Simulation summary

With DFT (LDA), we obtain for IrAl2 [Fm-3m, No. 225] (-2% [111] uniaxial strain) a DOS within ~0.2 eV of EF of 0.406 states/eV per atom, an average electron speed at the Fermi level of 8.609 10⁵ m/s, a strain energy of 3.035 meV/atom and a σ (uniaxial, tension positive) of -2.898 GPa.

Calculations on HfZrSnSe6 [P3m1, No. 156] (under an applied pressure of 0.5 GPa) with SCAN yield a DOS within ~0.2 eV of EF of 0.350 states/eV per atom.

With WC, we obtain for Co3Si [Fm-3m] a DOS within ~0.2 eV of EF of 1.240 states/eV per atom, an average electron speed at the Fermi level of 2.099 10⁵ m/s, a spin polarization near the Fermi level of -65.47 % and a largest local spin magnetic moment μ_spin of 1.442 μB.

With MS1, we obtain for TaNbWMo [F-43m, No. 216] (+2.25% [001] uniaxial strain) a DOS within ~0.2 eV of EF of 0.602 states/eV per atom, an average electron speed at the Fermi level of 7.827 10⁵ m/s, a strain energy of 6.302 meV/atom and a σ (uniaxial, tension positive) of 5.820 GPa.

Calculations on Mn3Ge [P6_3/mmc, No. 194] with DFT (r2SCAN) yield a DOS within ~0.2 eV of EF of 0.779 states/eV per atom, a spin polarization near the Fermi level of -22.98 % and a largest local spin magnetic moment μ_spin of 1.893 μB. Measurements on it find an ordered moment of 2 μB (hexagonal, for Mn, neutron diffraction).

Calculations on In2S2Te [R3m, No. 160] (-0.75% [0001] uniaxial strain) with r2SCAN+D3(BJ) yield a DOS within ~0.2 eV of EF of 0.229 states/eV per atom, a strain energy of 0.131 meV/atom and a σ (uniaxial, tension positive) of -0.248 GPa.

With r2SCAN+rVV10, we obtain for Ba2NiP2 [I4/mmm] a DOS within ~0.2 eV of EF of 0.249 states/eV per atom, a spin polarization near the Fermi level of -67.08 % and a largest local spin magnetic moment μ_spin of 1.010 μB.

Calculations on SrCu [Pm-3m, No. 221] with MS-B86bl yield a DOS within ~0.2 eV of EF of 0.803 states/eV per atom, an average electron speed at the Fermi level of 5.919 10⁵ m/s and an E − E(P63/mmc) of 189.3 meV/atom.

Calculations on YRh2P2 [P4/nmm, No. 129] with rSCAN yield a DOS within ~0.2 eV of EF of 0.479 states/eV per atom.

With DFT (LDA), we obtain for rock-salt GaTe a DOS within ~0.2 eV of EF of 0.367 states/eV per atom and an average electron speed at the Fermi level of 12.31 10⁵ m/s.

With WC, we obtain for CoIrSi4 [P4/mmm, No. 123] a DOS within ~0.2 eV of EF of 0.334 states/eV per atom.

With DFT (r2SCAN), we obtain for SnTi3C2Se2 [P3m1, No. 156] a DOS within ~0.2 eV of EF of 0.370 states/eV per atom.

With hybrid DFT (HSE06), we obtain for TiAg [Pm-3m] a DOS within ~0.2 eV of EF of 0.530 states/eV per atom, a spin polarization near the Fermi level of 1.20 % and a largest local spin magnetic moment μ_spin of 1.063 μB.

With DFT (LDA), we obtain for AgNiSn [F-43m, No. 216] a DOS within ~0.2 eV of EF of 0.505 states/eV per atom, an average electron speed at the Fermi level of 8.509 10⁵ m/s, a G_Hill of 30.32 GPa, a VRH-averaged elastic modulus E of 84.30 GPa, a stiffness matrix element C11 of 175.9 GPa and a stiffness matrix element C12 of 104.3 GPa.

With BLYP+SOC, we obtain for Sc5Co4Pb [P4/mmm] a DOS within ~0.2 eV of EF of 0.523 states/eV per atom, a largest local spin magnetic moment μ_spin of 0.393 μB and a largest single-atom μ_orb (magnitude) of 0.023 μB.

With DFT-PBEsol, we obtain for Zr3TiNb2Ge4 [Amm2, No. 38] (+4.5% [001]/[010] shear strain) a DOS within ~0.2 eV of EF of 0.478 states/eV per atom, a strain energy of 10.70 meV/atom and a shear stress τ of 4.357 GPa.

With MS-B86bl, we obtain for MnIrCoAl [P4/nmm, No. 129] a DOS within ~0.2 eV of EF of 0.626 states/eV per atom, a spin polarization near the Fermi level of 72.85 % and a largest local spin magnetic moment μ_spin of 3.164 μB.

With OFR2, we obtain for CuIn2Bi [R3m, No. 160] (under an applied pressure of 3 GPa) a DOS within ~0.2 eV of EF of 0.430 states/eV per atom and an average electron speed at the Fermi level of 9.127 10⁵ m/s.

Calculations on TaAsSe [P4/nmm, No. 129] with rMS-RPBEl yield a DOS within ~0.2 eV of EF of 0.680 states/eV per atom.

With DFT (r2SCAN), we obtain for Sc4SbTe3 [Pmm2, No. 25] a DOS within ~0.2 eV of EF of 0.571 states/eV per atom, a G_Hill of 40.14 GPa, a VRH-averaged elastic modulus E of 100.4 GPa, a VRH Poisson's ratio of 0.251, a polycrystalline longitudinal elastic wave velocity vl of 4.685 km s⁻¹ and a polycrystalline transverse sound velocity of 2.703 km s⁻¹.

With r2SCAN+rVV10, we obtain for Ni2CoTaO6 [R3, No. 146] a DOS within ~0.2 eV of EF of 0.416 states/eV per atom, a spin polarization near the Fermi level of -96.68 % and a largest local spin magnetic moment μ_spin of 2.881 μB.

With vdW-DF-cx, we obtain for W4Ir2PtAg [Pmm2, No. 25] ((001)-plane biaxial strain: -1%) a DOS within ~0.2 eV of EF of 0.531 states/eV per atom.

With DFT-PBEsol, we obtain for Nb4Al3 [I4/mmm, No. 139] (+3% (001) biaxial strain, out-of-plane dimension fixed) a DOS within ~0.2 eV of EF of 0.951 states/eV per atom, a strain energy of 28.68 meV/atom and an average of the two in-plane principal stresses (tension taken as positive) of 8.918 GPa.

With DFT (LDA), we obtain for Cd4PbTe5 [R-3m, No. 166] (under an applied pressure of 4.5 GPa) (remark: doubtful) a DOS within ~0.2 eV of EF of 0.302 states/eV per atom.